1. NiAl [Pm-3m], Ti migration by the vacancy mechanism, on Ni's site, paired with a vacancy of Ni: RPBE on r2SCAN geometries (remark: not checked against measurements; an upper bound; activation energies built on it missed their lab check) migration energy for three-dimensional diffusion 2.47 eV, E_saddle,max (solute hops) − E_min (solute–vacancy pair) 1.33 eV
2. iridium monosilicide (IrSi) [Pnma, No. 62], Si_Ir-V_Ir pair: RPBE (remark: the same calculation in r2SCAN missed its lab check on diffusion in compounds; the perfect crystal would probably distort at 0 K; a lower path may exist; the crystal distorts easily, so it may depend on the cell) activation energy for migration along [100] 2.92 eV, migration energy E_m (∥ b) 2.16 eV, migration barrier along the b axis relative to the lowest metastable state on the path 1.71 eV, E_m along c 2.78 eV
3. wurtzite AlN [P63mc], Ga migration by the interstitial mechanism, path: the lowest for long-range travel within one plane, charge +3: DFT-PBEsol (remark: not checked against measurements) migration barrier 1.40 eV
4. ditungsten nitride (W2N) [I41/amd, No. 141], migration of the W vacancy, self-diffusion: DFT-r2SCAN (remark: not checked against measurements; may be off by 1 eV or more, as the host rearranges round the W vacancy; the host's order may not be its lowest; the ideal crystal is unstable in this method; two searches gave different forms of the vacancy; activation energies built on it missed their lab check) migration energy for three-dimensional diffusion 5.46 eV
5. diffusion of the Si vacancy along the (211) twin boundary in C11b WSi2: DFT-r2SCAN (remark: not checked against measurements) activation energy for migration along [1-20] 0.81 eV, activation energy for migration along [21-5] 0.81 eV, excess migration barrier over bulk for the easiest direction 0.12 eV, migration barrier in the easiest direction minus the bulk's, plus the segregation energy -0.86 eV
6. wolfram (W), In–vacancy pair moving on the W sublattice, path: the lowest for long-range travel: DFT-PBEsol migration barrier 2.06 eV
7. iridium (Ir) [Fm-3m, No. 225], vacancy-mediated Cu diffusion, on Ir's site, paired with a vacancy of Ir: RPBE on r2SCAN geometries (remark: not checked against measurements) migration energy for three-dimensional diffusion 2.19 eV, E_saddle,max (solute hops) − E_min (solute–vacancy pair) 0.78 eV, solute–vacancy binding energy (positive = attractive) -0.03 eV
8. Ta4N3 [I4/mmm, No. 139], Mo–vacancy pair moving on the Ta sublattice, an ordered alloy: PBEsol on r2SCAN geometries (remark: not checked against measurements; activation energies built on it missed their lab check) migration energy in the (001) plane 4.67 eV, E_m (3D), upper bound 5.23 eV, E_saddle,max (solute hops) − E_min (solute–vacancy pair) 3.32 eV
9. Al3Y [P63/mmc], Al on Y's site paired with one Y vacancy: RPBE (remark: the same calculation in r2SCAN missed its lab check on diffusion in compounds) activation energy for migration within the ab plane 2.91 eV, basal-plane diffusion activation energy Q, E_f + E_m, stoichiometric composition at 300 °C 5.82 eV, E_m along c 2.79 eV, c-axis diffusion activation energy Q, E_f + E_m, stoichiometric composition at 300 °C 5.70 eV
10. Ru2Al3 [I4/mmm, No. 139], V_Ru-V_Al divacancy: DFT-PBEsol (remark: the same calculation in r2SCAN missed its lab check on diffusion in compounds; uses lower magnetic states in which it wasn't relaxed) activation energy for migration within the ab plane 1.61 eV, basal-plane diffusion activation energy Q, E_f + E_m, stoichiometric composition at 300 °C 5.20 eV, activation energy for basal migration, measured from the lowest-lying metastable configuration on the path 1.45 eV
11. diffusion of the Si self-interstitial along the (101) twin boundary in C54 TiSi2, with a the shortest axis and c the longest: DFT-PBEsol (remark: not checked against measurements) activation energy for migration along [010] 0.39 eV
12. diffusion of the interstitial H along the Σ13 (510)[001] symmetric tilt grain boundary in diamond-cubic Si, charge +1: DFT-PBEsol (remark: not checked against measurements; no finite-size charge correction) activation energy for migration along [001] 0.69 eV, activation energy for migration along [1-50] 0.71 eV, excess migration barrier over bulk for the easiest direction 0.38 eV
13. molybdenum mononitride (MoN) [Pnma, No. 62], migration of the Mo vacancy, self-diffusion, axes b < c < a: PBEsol on r2SCAN geometries (remark: not checked against measurements; the perfect host can distort, which makes this less sure; a lower path may be missing; activation energies built on it missed their lab check) migration energy for three-dimensional diffusion 3.07 eV
14. Rh2Si [Pnma, No. 62], Si_Rh-V_Rh pair: DFT-PBEsol (remark: the same calculation in r2SCAN missed its lab check on diffusion in compounds) activation energy for migration along [100] 1.33 eV, E_a for diffusion ∥ a, including the formation energy, stoichiometric material at 300 °C 5.25 eV, diffusion barrier along [100] with the lowest metastable state along the pathway as the energy zero 1.33 eV, migration energy E_m (∥ b) 1.04 eV, Q_b (formation plus migration), stoichiometric composition at 300 °C 4.96 eV, migration barrier along the b axis relative to the lowest metastable state on the path 1.04 eV
15. diffusion of the interstitial C in bulk θ-CuAl2: DFT-r2SCAN (remark: not checked against measurements) migration energy 0.85 eV
16. Ti2AlC [P63/mmc, No. 194], vacancy-mediated Si diffusion, on Al's site, paired with a vacancy of Al: RPBE on r2SCAN geometries (remark: not checked against measurements; activation energies built on it missed their lab check) migration energy in the (001) plane 0.86 eV, E_saddle,max (solute hops) − E_min (solute–vacancy pair) 0.69 eV